Computed values

At the ωB97X-D3(BJ) level, gaseous BrO2 (name: bromine dioxide) shows a stockholder (Hirshfeld) charge on Br of 0.58 e, a Hirshfeld charge per O atom of -0.29 e, a Hirshfeld atomic spin population of bromine of 0.37 and a Hirshfeld ρ<sub>s</sub> per O atom of 0.31.
According to ωB97X-D3(BJ), gaseous BrCN⁺ (doublet, cation of: cyanogen bromide) has a stockholder (Hirshfeld) charge on Br of 0.69 e, a stockholder (Hirshfeld) charge on C of 0.21 e, a stockholder (Hirshfeld) charge on N of 0.10 e, a Hirshfeld atomic spin population of bromine of 0.45, a Hirshfeld atomic spin population of carbon of 0.07 and a Hirshfeld atomic spin population of nitrogen of 0.48.
According to ωB97X-D3(BJ), gaseous BrF2⁺ (singlet, cation of: bromine difluoride) has a stockholder (Hirshfeld) charge on Br of 0.92 e and a Hirshfeld charge per F atom of 0.04 e.
According to ωB97X-D3(BJ), gaseous BrCN (name: cyanogen bromide) has a stockholder (Hirshfeld) charge on Br of 0.17 e, a stockholder (Hirshfeld) charge on C of 0.04 e and a stockholder (Hirshfeld) charge on N of -0.22 e.
At the ωB97X-D3(BJ) level, gaseous BrCl⁺ (doublet, cation of: bromine monochloride) shows a stockholder (Hirshfeld) charge on Br of 0.62 e, a stockholder (Hirshfeld) charge on Cl of 0.38 e, a Hirshfeld atomic spin population of bromine of 0.61 and a Hirshfeld atomic spin population of chlorine of 0.39.